Computed values

Compound & Symmetry & Case & experiment & Method & Remark & Result \\
\hline
Cd2OS & I-42d & neutral S vacancy, S-rich & - & r2SCAN & - & E$_{form}$ 2.68 eV \\
rhombohedral NaDySe$_2$ & R$\bar{3}$m & antisite Dy on the Na sublattice, in the growth environment that most promotes this defect & - & r²SCAN+rVV10 with HSE06 band edges & further charges may be stable & defect formation energy at the valence band maximum (q = +2) -4.16 eV; defect formation energy at the valence band maximum (q = +1) -1.71 eV; defect formation energy at the valence band maximum (q = 0) 0.87 eV \\
hexagonal Sr$_3$SbBO$_3$ & P6$_3$/mmc & vacancy on the Sb sublattice & - & r²SCAN with HSE06 band edges & - & zero-phonon energy for electron capture at a centre of charge +2 2.10 eV; structural relaxation energy after a defect of charge +2 captures an electron 0.48 eV; average phonon energy for electron capture in charge state +2 37 meV; Huang–Rhys factor (lower bound) for electron capture in the +2 charge state 13.1; classical electron capture barrier ΔE$_b$ (initial charge +2) 1.38 eV; E$_{em}$ (radiative e⁻ capture, initial charge +2) 1.62 eV \\
monoclinic InGa$_2$PaCl$_8$ & P2/m & - & - & r²SCAN+rVV10 & - & theoretical direct gap E$_g$^dir 1.20 eV; theoretical band gap with SOC 1.04 eV \\
orthorhombic Rb$_2$Te$_3$ & Pnma & Br on the Te site, Wyckoff 4c, x = 0.01, y = 0.25, z = 0.7, in the chemical potential limit that most favors the defect & - & r²SCAN+rVV10 with HSE06 band edges & - & defect formation energy at the valence band maximum (q = +1) 0.33 eV; defect formation energy at the valence band maximum (q = 0) 0.91 eV; defect formation energy at the valence band maximum (q = -1) 1.55 eV \\
rhombohedral GeVO$_2$ & R$\bar{3}$m & (01$\bar{1}$2) surface plane, O-terminated, with GeV beneath & - & r2SCAN & - & E$_{vac}$ − E$_F$ 3.92 eV \\
orthorhombic LaAsS$_3$ & Pna2$_1$ & (100) surface plane, S-terminated, with S beneath, from the bulk band edges & - & HSE06 & - & IP 5.83 eV \\
MgZn3Se4 & I-42m & Pm on Zn's site, site 4d at 0 0.5 0.25, in the growth that favours it most & - & r²SCAN with HSE06 band edges & - & E$_{form}$ (E$_F$ at midgap) 1.07 eV \\
cubic TiVF$_6$ & Fm$\bar{3}$m & (110) surface plane, terminated by 2 F, with TiVF$_2$ beneath & - & r²SCAN+U & - & sphere-integrated magnetic moment of the topmost vanadium atoms 2.14 μB \\
rhombohedral ordered Cd$_{0.8}$Zn$_{0.2}$Te & R3m & antisite Te on the Zn sublattice & - & HSE06 & - & charge-state transition level (+/2+) referenced to the VBM 0.07 eV; charge-state transition level (+/2+) under the CBM 1.50 eV; charge-state transition level (0/+) referenced to the VBM 0.29 eV; charge-state transition level (0/+) under the CBM 1.29 eV; charge-state transition level (-/0) referenced to the VBM 1.41 eV; charge-state transition level (-/0) under the CBM 0.17 eV \\
tetragonal BiGa$_2$S$_4$ & P4/nnc & N on the S site & - & r²SCAN with HSE06 band edges & - & charge-state transition level (0/+) referenced to the VBM 0.63 eV; charge-state transition level (0/+) under the CBM 2.67 eV; charge-state transition level (-/0) referenced to the VBM 0.79 eV; charge-state transition level (-/0) under the CBM 2.51 eV \\
orthorhombic vanadium dioxide & Pbca & - & VO2 (P21/c): density = 4.68 g/cm³ & r²SCAN+U & - & E above hull 6 meV/atom; crystal density 4.47 g/cm3 \\
hexagonal Ba$_3$MgRu$_2$O$_9$ & P6$_3$/mmc & (10$\bar{1}$0) surface plane, terminated by a half layer of Ba$_2$Mg$_2$, with O beneath & - & r2SCAN & - & surface formation energy 1.08 J m-2 \\
cubic gallium arsenide & - & In on the Ga site adjacent to an interstitial H atom & - & HSE06 & - & binding energy E$_b$ for E$_F$ at the VBM (positive means attraction) -0.03 eV; binding energy E$_b$ for E$_F$ at midgap (positive means attraction) -0.03 eV; binding energy E$_b$ for E$_F$ at the CBM (positive means attraction) 0.02 eV; binding energy E$_b$ for neutral defects (positive means attraction) 0.03 eV \\
β-silicon nitride & P6$_3$/m & H on the N site, Wyckoff position 2c at (1/3, 2/3, 0.25), chemical potential limit giving the lowest defect formation energy & - & r²SCAN with HSE06 band edges & - & defect formation energy at the valence band maximum (q = -4) 24.82 eV \\
rhombohedral CdIn$_4$P$_4$Se & R3m & vacancy on the Se sublattice, in the growth environment that most promotes this defect & - & r²SCAN+rVV10 with HSE06 band edges & - & defect formation energy at the valence band maximum (q = +2) 0.72 eV; defect formation energy at the valence band maximum (q = +1) 1.23 eV; defect formation energy at the valence band maximum (q = 0) 1.29 eV; defect formation energy at the valence band maximum (q = -1) 2.57 eV; defect formation energy at the valence band maximum (q = -2) 4.06 eV \\